Zn₄SeS₃ (space group P4̄3m, No. 215), Mn_Zn center, atomically ordered alloy | hybrid DFT (HSE06) | distance from the Mn atom to its nearest neighbour, S (charge 0) 2.40 Å | displacement of the Mn atom from the lattice site (charge 0) 0.04 Å